Q: What does r2SCAN+rVV10 give for the reaction Cl* + H* → HCl(g) (recombinative desorption) at the two atoms of one dimer (Si-Cl and Si-H) on Si(001)-2×1 with H background coverage around the reaction site and one Ge atom just beneath that site (surface cell area 2.36 nm²) (remark: this method missed its lab check on barriers; no saddle was found)?
A: The activation energy Ea is 3.07 eV.

Q: What does RPBE//r2SCAN+rVV10 give for the reaction O-SiH2(NEt2)* → O-SiH3* + EtN=CHMe (β-hydride elimination; following O-H* + SiH2(NEt2)2 → O-SiH2(NEt2)* + HNEt2; the grafted Si is bonded to one O of the surface) on amorphous SiO₂ surface with an OH density of 4.1 nm⁻² (surface cell area 1.45 nm²) (remark: not checked against measurements; one patch of a glass that a learned potential made)?
A: The activation energy Ea is 2.52 eV and the Eb,rev referenced to the adsorbed products is 1.64 eV.

Task: estimate the rev-vdW-DF2//r2SCAN+rVV10 result for the reaction GaCH3(g) + H* → GaH(CH3)* (insertion in a surface bond) at a surface Si atom on H-covered Si(110) (1.25 nm² cell) (remark: not checked against measurements).
Answer: activation energy Ea measured from the adsorbed state 0.55 eV, TS energy relative to isolated reactants 0.23 eV, activation energy of the backward reaction 1.33 eV and overall ΔE‡ (greatest rise from any state to any that follows it) 0.55 eV